Calculated properties

| formula | symmetry | lab value | functional | remark | result |
|---|---|---|---|---|---|
| lanthanum chromate(V) | #14 | - | r2SCAN+U | the magnetic order is undecided | largest atomic magnetic moment 0.77 Bohr magnetons; μ_0M_s 0.14 T; FM stabilisation energy against the most favourable competing order 2 meV per magnetic atom |
| Mg2V3O8 | P63mc | - | r2SCAN+U with independent particles and r2SCAN+U's gap, at long wavelengths | - | zero-frequency birefringence at the independent-particle level 0.557; index of refraction n(λ → ∞) at the independent-particle level 2.53 |
| Bi2MnScO6 | P-1 | - | r²SCAN | - | volume per atom 12.6 Å3/atom |
| ZrMo2O8 | C2/m | ZrMo2O8 (phase not stated): density = 3.9 g/cm³ | optB86b-vdW | - | volumetric mass density 4.19 g/cm³; energy relative to competing phases 20 meV per atom |
| Co5Si2B | I4/mcm | - | r²SCAN | - | volumetric mass density 7.56 g/cm³; energy relative to competing phases 27 meV per atom; atomisation energy per atom 5.19 eV per atom; electronic density of states at the Fermi level N(E$_{F}$) 0.46 per eV per atom |
| Hg2Tl7 | P-3m1 | - | r²SCAN | - | volumetric mass density 11.52 g/cm³; energy relative to competing phases 4 meV per atom; atomisation energy per atom 1.72 eV per atom; electronic density of states at the Fermi level N(E$_{F}$) 0.39 per eV per atom |
| pyrochlore In$_{2}$Mn$_{2}$O$_{7}$ | - | - | r2SCAN+U | - | ΔH$_{f}$ -1.91 eV per atom |
| ZrLiGe | #129 | - | r2SCAN+D4 | - | current spin polarisation (positive for majority spin) 0.00 %; rms Fermi velocity 4.69 10⁵ m/s; plasma frequency for light polarized along a 4.24 eV; ω$_{p}$ (E ∥ b) 4.24 eV; c-axis plasma energy ħω_p 3.28 eV; minimum plasma frequency over all directions 3.28 eV |